Task: estimate the MGGAC result for P_V (site 1 of 3) in monoclinic Ba2V3O9 (No. 4) (1 out of 6).
Answer: net magnetic moment of the simulation cell (spin only) 1.986 μ_B and largest atomic spin magnetic moment 1.019 μ_B

Task: estimate the PBEsol+DMFT result for tetragonal TiCoAgAl (No. 99).
Answer: largest lasting magnetic moment of any d shell in the paramagnetic regime 0.274 μ_B and maximum short-time (τ = 0) d-shell moment 1.645 μ_B

Task: estimate the vdW-DF-C09 result for a (10-10) film of CoSn (about 10 Å thick, with Si for the outermost Sn).
Answer: electron work function 4.8 eV

Q: What does LDA give for a (001) thin film of SrPd4Bi2 (around 11 Å in thickness, indices relative to the ordered structure's axes, outermost Bi exchanged for As)?
A: The DOS within ~0.2 eV of E_F is 0.615 states/eV per atom.

Task: estimate the EAM (force field) result for rhombohedral W3Mo3Al2 (No. 155).
Answer: G_Hill 111.6 GPa, VRH Young's modulus 293.9 GPa, C11 409.3 GPa, C12 188.0 GPa, C13 206.1 GPa and C33 389.6 GPa

Q: What does HSE06 give for a (110)-oriented monoclinic CrFeSb4 surface (No. 10) (t_film = 8.3 Å)?
A: The theoretical band gap E_g is 0.0 eV.

Q: What does HSE06 give for P_S (site 6 of 6) in triclinic Cd4Hg3S6Se (No. 1) (1 out of 12) (remark: doubtful: it includes the strain energy of another functional's geometry)?
A: The ΔE_sub is 2.2 eV.

Q: What does HSE06+D3 give for rhombohedral MgSnSi2O6 (No. 146)?
A: The theoretical band gap E_g is 4.1 eV.

Task: estimate the optB88-vdW result for a (11-20)-oriented rhombohedral CdSn2As2 surface (No. 166) (t_film = 8.1 Å).
Answer: DOS within ~0.2 eV of E_F 0.295 states/eV per atom

Q: What does PET-MAD-S 1.6 (machine-learned potential) give for the (100) surface of HfCu2Si2 (I4/mmm) (7.4 Å film)?
A: The surface energy is 1.9 J/m².

Q: What does PBEsol give for monoclinic Sr4ZnCdO6 (No. 12)?
A: The E_f is -2.2 eV per atom.

Q: What does PBEsol give for Zr_Ti (next to 1 Ru) in monoclinic Ti4TaRu (No. 12) (1 out of 24)?
A: The ΔE_sub is 0.4 eV.

Task: estimate the HSE06+D3 result for monoclinic Hf2ZrTiSe8 (No. 10).
Answer: theoretical band gap E_g 0.7 eV

Q: What does r²SCAN give for orthorhombic Si4GeSn3 (No. 25)?
A: The DOS within ~0.4 eV of E_F is 0.049 states/eV per atom.

Task: estimate the PBEsol result for orthorhombic TiPtAu7 (No. 44).
Answer: DOS within ~0.4 eV of E_F 0.708 states/eV per atom and mixing enthalpy with respect to I4/mmm TiPt8 and I4/mmm TiAu8 18.51 meV atom⁻¹

Q: What does r²SCAN give for Vac_Pb× in monoclinic Sr2TiPbO6 (No. 14) (40-atom simulation cell)?
A: The net magnetic moment of the simulation cell (spin only) is 4 μ_B and the largest atomic spin magnetic moment is 0.772 μ_B.

Q: What does LDA give for tetragonal FeRh2Pt (No. 119)?
A: The theoretical band gap E_g is 0.0 eV.

Task: estimate the r2SCAN+rVV10 result for a (010)-oriented orthorhombic KLi2Sb surface (No. 59) (t_film = 14.0 Å).
Answer: ionisation energy 3.2 eV

Q: What does HSE06 give for tetragonal Nb4ZnSi (No. 124)?
A: The DOS within ~0.4 eV of E_F is 0.535 states/eV per atom.

Task: estimate the AM05 result for Vac_La× (next to 3 As, 1 S and 2 Te) in orthorhombic La4As2TeS (No. 74) (relative to the pure elements, supercell of 32 atoms) (remark: doubtful: it includes the strain energy of another functional's geometry).
Answer: defect formation enthalpy ΔH_f 3.3 eV

Q: What does TM give for HfPdSb (Pnma)?
A: The DOS within ~0.4 eV of E_F is 0.429 states/eV per atom.

Q: What does r²SCAN give for Ag_Mg in tetragonal Mg2YPt9 (No. 123) (1 out of 4)?
A: The cell parameter a is 4.006 Å, the c is 11.93 Å, the average distance from the dopant site to its 12 nearest neighbors is 2.814 Å and the change in cell volume per atom is 0.644 %.

Task: estimate the BLYP result for monoclinic V6Pd3NiAg2 (No. 12) (remark: doubtful: it includes the strain energy of another functional's geometry).
Answer: E_f 0.1 eV per atom

Task: estimate the PBEsol result for W_Mo in hexagonal TiMoN2 (No. 194) (1 out of 8).
Answer: DOS within ~0.4 eV of E_F 0.395 states/eV per atom

Q: What does PBEsol give for Ta substituting for Zr in ScZrP2 (R-3m) (1 in 7)?
A: The ΔE_sub is 1.7 eV.

Q: What does LDA give for a (001)-oriented tetragonal VOF surface (No. 92) (t_film = 6.1 Å)?
A: The DOS within ~0.2 eV of E_F is 0.485 states/eV per atom, the spin polarization P close to the Fermi level is 100 % and the largest atomic spin magnetic moment is 2.183 μ_B.

Q: What does HISS+SOC give for tetragonal Mg2LaZn4 (No. 139)?
A: The theoretical band gap E_g is 0.0 eV.

Task: estimate the HSE06 result for a (11-20)-oriented rhombohedral NaLuSe2 surface (No. 166) (t_film = 6.0 Å).
Answer: surface energy 0.8 J/m²

Task: estimate the PET-OMat-S (machine-learned potential) result for the (010) surface of Ag2SiSe3 (P21/c) (10.3 Å film).
Answer: surface energy 0.2 J/m²

Q: What does HSE06 give for Ti_Fe in tetragonal Be12Fe (No. 139) (1 out of 4) (remark: doubtful)?
A: The ΔE_sub is -5.7 eV.

Q: What does PBEsol give for orthorhombic Na2AgCl3 (No. 71)?
A: The bulk modulus K is 34 GPa.

Q: What does r2SCAN+rVV10 give for a neutral Mo-on-Ni antisite (site 1 of 2) in D022 MoNi3 (I4/mmm) (36-atom cell)?
A: The DOS within ~0.4 eV of E_F is 0.771 states/eV per atom.